First-principles data

Formula & Space group & Case & Functional & Result \\
\hline
HfMo$_{3}$WZr & R3m & +1.5% (0001) biaxial strain & r²SCAN & theoretical bandgap energy 0.00 eV \\
MnO$_{4}$V & Pmn2$_{1}$ & +4.5% shear, axes [100] and [001] & GGA-PBE & mean nearest-neighbour distance 1.879 Å; distance from vanadium to the closest atom in its first coordination shell 1.862 Å; largest V–ligand distance in the first coordination shell 2.016 Å \\
Ti5Co11 & P4mm & +1.6% biaxial strain in the (100) plane & MEAM (force field) & total energy per atom referenced to zero strain 3.775 meV/atom; average in-plane normal stress (+ tensile, − compressive) 3.119 GPa \\
CuAu-ordered AsGa$_{2}$P & P$\bar{4}$m2 & - & GGA-PBEsol & m$_{e}$* 0.07 mₑ \\